Calculated properties

Crystal	Symmetry	Case	Functional	Result
monoclinic Cd3HgZn2Te6	Pm	P-on-Te substitution (next to 1 Cd and 3 Zn), sublattice concentration 1/12	DFT-HSE06	computed widest band gap in the vicinity of the Fermi level 1.263 eV; computed energy gap between occupied and unoccupied states 0.000 eV
geikielite (MgTiO3)	R-3	Ag substituting for Ti, 1 in 8	DFT-r2SCAN	total spin moment per cell 1 μB; largest local magnetic moment (spin contribution) 0.367 μB
monoclinic HfPt4S4Se6	Cm	2D sheet, 2-layer	HSE06+D3(BJ)	computed minimum direct band gap 1.406 eV
tetragonal ScNi2P2	I4/mmm	(100) surface plane, 5.6 Å thick layer	HSE03	N(E) within ~0.2 eV of E_F 0.538 states/eV per atom